Calculated properties

zinc-blende CdTe (F-43m), interstitial Mo by r²SCAN+rVV10 → distance between Mo and its nearest neighbor Te in the +3 charge state 3.04 Å, distance between Mo and its nearest neighbor Te in the +2 charge state 2.99 Å, distance between Mo and its nearest neighbor Te in the +1 charge state 2.88 Å
TeZn (F-43m), substitutional Mo on the Zn site by r²SCAN+rVV10 (remark: this charge state isn't settled) → distance between Mo and its nearest neighbor Te in the +2 charge state 2.66 Å, off-center displacement of Mo (charge state +2) 0.11 Å, distance between Mo and its nearest neighbor Te in the +1 charge state 2.69 Å, off-center displacement of Mo (charge state +1) 0.11 Å, distance between Mo and its nearest neighbor Zn in the -1 charge state 2.68 Å, off-center displacement of Mo (charge state -1) 2.51 Å